Simulation summary

Calculations on tetragonal Al₂Se₃ (I4₁md) with r²SCAN yield a stiffness matrix element C13 of 11.31 GPa, a stiffness matrix element C33 of 47.12 GPa, a stiffness matrix element C44 of 20.28 GPa, a ν_VRH of 0.240, a polycrystalline longitudinal sound velocity of 3.899 km s⁻¹ and a transverse acoustic velocity vT in polycrystalline form of 2.280 km s⁻¹. With r²SCAN, we obtain for hexagonal ScSb (P6₃/mmc) a stiffness matrix element C13 of 48.11 GPa, a stiffness matrix element C33 of 137.3 GPa, a stiffness matrix element C44 of 61.21 GPa, a ν_VRH of 0.244, a polycrystalline longitudinal sound velocity of 4.906 km s⁻¹ and a transverse acoustic velocity vT in polycrystalline form of 2.854 km s⁻¹. Calculations on trigonal Al₃InSbAs₃ (P3m1) with r²SCAN yield a stiffness matrix element C13 of 31.43 GPa, a stiffness matrix element C33 of 138.8 GPa, a stiffness matrix element C44 of 29.07 GPa, a ν_VRH of 0.267, an estimated Vickers hardness (empirical correlation) of 5.391 GPa and a polycrystalline longitudinal sound velocity of 5.077 km s⁻¹. With DFT-LDA, we obtain for CsRbPdSi2 (P3m1) a stiffness matrix element C13 of 3.55 GPa, a stiffness matrix element C33 of 174.1 GPa, a stiffness matrix element C44 of 1.28 GPa and a ν_VRH of 0.332. With r²SCAN, we obtain for Ba4BiTe2Br (I4/mmm) a stiffness matrix element C13 of 8.47 GPa, a stiffness matrix element C33 of 57.03 GPa, a stiffness matrix element C44 of 10.61 GPa, a ν_VRH of 0.253, a polycrystalline longitudinal sound velocity of 3.066 km s⁻¹ and a transverse acoustic velocity vT in polycrystalline form of 1.764 km s⁻¹. Calculations on wurtzite CdTe (P6₃mc) with r²SCAN yield a stiffness matrix element C13 of 26.59 GPa, a stiffness matrix element C33 of 69.59 GPa, a stiffness matrix element C44 of 11.38 GPa, a ν_VRH of 0.346, a polycrystalline longitudinal sound velocity of 3.215 km s⁻¹ and a transverse acoustic velocity vT in polycrystalline form of 1.558 km s⁻¹. Measurements on CdTe (F-43m) find a Poisson's ratio of 0.4. Measurements on CdTe (zincblende, F-43m) find a longitudinal speed of sound of 3.4 km/s (300 K) and a transverse speed of sound of 1.7 km/s (300 K). With DFT-LDA, we obtain for tetragonal IrHf (P4/mmm) a stiffness matrix element C13 of 204.8 GPa, a stiffness matrix element C33 of 357.5 GPa, a stiffness matrix element C44 of 73.14 GPa, a ν_VRH of 0.367, a polycrystalline longitudinal sound velocity of 4.211 km s⁻¹ and a transverse acoustic velocity vT in polycrystalline form of 1.927 km s⁻¹. With GGA-PBEsol, we obtain for rhombohedral BaP₂HfO₆ (R3̄) a stiffness matrix element C13 of 51.91 GPa, a stiffness matrix element C33 of 91.54 GPa, a stiffness matrix element C44 of 37.02 GPa, a ν_VRH of 0.268, a polycrystalline longitudinal sound velocity of 4.689 km s⁻¹ and a transverse acoustic velocity vT in polycrystalline form of 2.640 km s⁻¹. With GGA-PBEsol, we obtain for CaCoAgSi2 (I-4m2) (on the lattice of CaCoCuSi2) a stiffness matrix element C13 of 132.8 GPa, a stiffness matrix element C33 of 252.5 GPa, a stiffness matrix element C44 of 76.13 GPa, a highest spin moment of any atom of 0.329 μB, a ν_VRH of 0.328 and a polycrystalline longitudinal sound velocity of 6.378 km s⁻¹. Calculations on rhombohedral Al₅GaInAs₇ (R3m) with GGA-PBEsol yield a stiffness matrix element C13 of 36.42 GPa, a stiffness matrix element C33 of 135.6 GPa, a stiffness matrix element C44 of 32.83 GPa, a ν_VRH of 0.270, an estimated Vickers hardness (empirical correlation) of 5.666 GPa and a polycrystalline longitudinal sound velocity of 5.289 km s⁻¹. Calculations on rhombohedral NbAu₃SeTe₃ (R3m) with r²SCAN yield a stiffness matrix element C13 of 20.21 GPa, a stiffness matrix element C33 of 55.38 GPa, a stiffness matrix element C44 of 19.01 GPa, a ν_VRH of 0.266, a polycrystalline longitudinal sound velocity of 2.650 km s⁻¹ and a transverse acoustic velocity vT in polycrystalline form of 1.496 km s⁻¹. With GGA-PBEsol, we obtain for hexagonal PtSi (P6₃/mmc) a stiffness matrix element C13 of 125.8 GPa, a stiffness matrix element C33 of 454.3 GPa, a stiffness matrix element C44 of 75.41 GPa, a ν_VRH of 0.368, a polycrystalline longitudinal sound velocity of 4.846 km s⁻¹ and a transverse acoustic velocity vT in polycrystalline form of 2.212 km s⁻¹. With HSE, we obtain for tetragonal MnHf₂ (I4/mmm) (constrained to the Ta₂Mn lattice) a stiffness matrix element C13 of 137.2 GPa, a stiffness matrix element C33 of 349.6 GPa, a stiffness matrix element C44 of 87.86 GPa, a ν_VRH of 0.301, a polycrystalline longitudinal sound velocity of 4.834 km s⁻¹ and a transverse acoustic velocity vT in polycrystalline form of 2.577 km s⁻¹. With N12, we obtain for tetragonal Li₂MgSiS₄ (I4̄2m) a stiffness matrix element C13 of 35.81 GPa, a stiffness matrix element C33 of 59.51 GPa, a stiffness matrix element C44 of 25.40 GPa, a ν_VRH of 0.307, a polycrystalline longitudinal sound velocity of 6.069 km s⁻¹ and a transverse acoustic velocity vT in polycrystalline form of 3.203 km s⁻¹. With r²SCAN, we obtain for tetragonal NiSr₂O₃Br (P4/nmm) (constrained to the Sr₂NiO₃Cl lattice) a stiffness matrix element C13 of 62.85 GPa, a stiffness matrix element C33 of 94.93 GPa, a stiffness matrix element C44 of 52.23 GPa, a highest spin moment of any atom of 0.933 μB, a ν_VRH of 0.263 and a polycrystalline longitudinal sound velocity of 5.309 km s⁻¹. With DFT-LDA, we obtain for hexagonal SnFe₃S₂ (P6₃/mmc) a stiffness matrix element C13 of 14.10 GPa, a stiffness matrix element C33 of 39.41 GPa, a stiffness matrix element C44 of 11.27 GPa, a highest spin moment of any atom of 2.530 μB, a magnetocrystalline anisotropy per atom (positive favours an easy axis over an easy plane) of 0.041 meV/atom and a MAE per unit volume (positive for easy-axis anisotropy) of 0.403 MJ/m³.